First-principles data

compound	symmetry	case	method	remark	result
gaseous Ge(NH2)(NMe2)3	-	-	PBE0-D3(BJ)	-	closest Ge-N separation between the central atom and its ligands 1.828 Å; d_max(Ge-N), center to ligand 1.834 Å; intrinsic atomic orbital charge on the central Ge 1.32 e; Q_Bader of the central Ge 2.19 e
gaseous BH(AsH3)	-	name: (arsine)hydridoboron	r²SCAN-D4//ωB97X-D3(BJ)	a ground state's spin is unsure; a species has a lower, rearranged form; the neutral has a lower form	relative electronic energy of the singlet (triplet = 0) 0.39 eV
(101) surface of α-cristobalite SiO₂ with 4.9 Q³ silanols/nm²	-	band of the torsion of OH bonded to Si (mixed with the bend of OH bonded to Hf; one mode per cell) at the reacting site after the step Hf-O-H* + SiH3(NiPr2) → Hf-O-SiH3* + HNiPr2 (earlier: HfCl4 binds at O-H and loses Cl as HCl, then H2O replaces the grafted group's Cl with OH, releasing HCl (three times)), cell area 1.6 nm²	DFT (PBEsol)	such values missed their lab check in r2SCAN+rVV10; the product may have lower forms	ν̃_harm 854 cm^-1
(0001)-oriented β-Si₃N₄ with surface concentrations of 6.0 × 10¹⁴ NH₂/cm² and 6.0 × 10¹⁴ NH/cm²	-	Al atom (bonded to O and 2 C, and to N of the surface) of intact adsorbed AlMe2(OiPr), adsorbed at an areal density of 0.67/nm²	HSE06 ΔSCF on r²SCAN+rVV10 geometries	not checked against measurements	Al 2p3/2 CLS (ref. Al bonded to O and 2 C in gas-phase DMAI) -2.88 eV
Si(100)-(2×1), with one H on each dimer atom versus amorphous Si3N4 with 4.3 NH2 and 4.3 NH per nm²	-	initial uptake of SiH3(NSi2H6) with no inhibitor, P_prec = 10 Pa	transition-state theory on HSE06-D3(BJ)//r²SCAN+rVV10 (no better than guessing on published processes)	r2SCAN+rVV10 missed its lab check on sticking probabilities; first steps on ideal surfaces, not a film's selectivity; one patch of a glass that a learned potential made; the slab has a lower form; this approach missed its lab check on selectivity; uptake on Si3N4 may be too low	log10 relative uptake rate (H-terminated Si vs. Si₃N₄, 150 °C) -10.5; log10 relative uptake rate (H-terminated Si vs. Si₃N₄, 250 °C) -8.4; log10 relative uptake rate (H-terminated Si vs. Si₃N₄, 350 °C) -7.0
Ru(101̄0) with one top-layer Ru atom replaced by Sb	-	-	RPBE on rescaled rev-vdW-DF2 geometries	the same calculation in rev-vdW-DF2 missed its lab check on pure metals	substitution energy E_sub with SbH₃ gas minus 3/2 H₂ as the Sb reservoir and solid Ru as the Ru reservoir -2.80 eV; energy change on moving the impurity to this site from an equivalent site 4.6 Å below the surface -2.77 eV
GaN	P6₃mc, No. 186	H substituting for N at a c-type threading screw dislocation (TSD), pure screw, b = [0001] along its own line, minimum-energy core found, single defect in a cell 10.4 Å long along the line	DFT (r2SCAN)	-	d_min(H–X) in bulk, X = any neighboring atom, charge state +2 2.09 Å; Löwdin partial charge of H in the bulk for the +2 charge state -0.15 e
e + CHF₂Br → F + CHFBr+ + 2e (dissociative ionization, gas phase)	-	-	CCSD(T)//ωB97X-D3(BJ)	-	thermodynamic threshold energy at 0 K 13.32 eV
freestanding (101̄0)-oriented α-Al₂O₃ (corundum structure, R3̄c) film 8 cation layers thick	-	indexed on a 4.8 × 4.8 × 13.0 Å cell, 2×1 cell, bare, doped with 1 Y for Al per 123 Å² cell, dopants in the second cation layer	r²SCAN+rVV10	not checked against measurements	mean effective co-ordination number of yttrium 6.8; average Y–ligand distance in the first coordination shell 2.360 Å; ⟨q_Bader⟩ of Y 2.28 e; average change in bond vectors far from the dopants 0.03 Å
wurtzite GaN alloyed with In at 8.33% of the cation sites	-	(0001) film, equibiaxial strain 0%, one SQS realization, cell contents Ga₄₄In₄N₄₈	r²SCAN+rVV10	-	volume per cation site 23.23 Å3; axial ratio c/a 1.627; ū (cell-averaged internal parameter) 0.3770; mean in-plane stress (tensile positive) 0.0 GPa
gas-phase dissociative ionization e⁻ + Ag(dmae) → Ag⁺ + dmae + 2 e⁻	-	dmae: 2-dimethylaminoethoxo	B2GP-PLYP-D3(BJ)//ωB97X-D3(BJ)	not checked against measurements	thermodynamic threshold energy at 0 K 9.85 eV
amorphous phase of In-Ga-Zn-O with 1:1:4 cation stoichiometry	-	Ga atom (neighbours O at 1.82, 1.84, 1.87 and 1.93 Å; nearest metal Zn at 2.98 Å; 4.17 Å from the defect) at an O vacancy (charge +1; the missing O was bonded to 1 In, 1 Ga and 1 Zn; nearest metals Ga at 1.7 Å, In at 2.1 Å, Zn at 2.4 Å, In at 3.5 Å and In at 3.5 Å)	LAK on r²SCAN geometries	not checked against measurements; a learned potential made the glass; it may ionize in a larger cell; the isotropic part lacks core polarization; this form is never the stable one in HSE06	isotropic average Tr(A)/3 of the ⁶⁹Ga hyperfine tensor 56.3 MHz; smallest-magnitude principal value of the ⁶⁹Ga hyperfine tensor 53.5 MHz; gallium-69 principal hyperfine parameter A of intermediate magnitude 53.7 MHz; principal ⁶⁹Ga HFCC (largest in magnitude) 61.7 MHz
Al(CH3)2Cl2 adsorbed on Al/Co-terminated CoAl(110)	-	-	r²SCAN+rVV10//rev-vdW-DF2	the same calculation in rev-vdW-DF2 missed its lab check; a bond is so stretched that an adsorbate may be little more than its pieces; a pose with a barely broken bond is lower; some starts fell apart, so it may be short-lived; the slab's lower magnetic state isn't used	formation energy (reference phases: Al(s), CH₄(g), HCl(g), H₂(g)) -3.40 eV
HfCl₂_ad + H_ad → HfCl_ad + HCl_ad on HfSi(210) (Si-terminated, b < c < a)	-	-	harmonic transition-state theory on rev-vdW-DF2	this method missed its lab check on barriers; freeing the products takes more than this barrier; the saddle is mainly another motion than the bond's breaking; a reactant or product has no intact minimum	log10 of the forward rate constant in s⁻¹ at 200 °C, per site at unit coverages -14.7; log10 of the forward rate constant in s⁻¹ at 300 °C, per site at unit coverages -9.5; log10 of the forward rate constant in s⁻¹ at 400 °C, per site at unit coverages -5.9
electron-attachment-induced cleavage of vapor-phase TaHCl into neutral TaCl and the atomic hydrogen anion	-	-	B2GP-PLYP-D3(BJ)//ωB97X-D3(BJ)	not checked against measurements; includes a large, rough spin-orbit shift; a ground state's spin is unsure; spin-contaminated	thermodynamic threshold energy at 0 K 2.33 eV
Cu substituted at the Ru position in non-crystalline Ru₇₀Ta₃₀	-	site average	DFT (r2SCAN)	not checked against measurements; a learned potential made the glass; sites were chosen for an easy hop of the host's atom	binding energy with an adjacent ruthenium vacancy, positive when binding is favorable 0.07 eV; energy barrier for hopping into an adjacent Ru vacancy 0.31 eV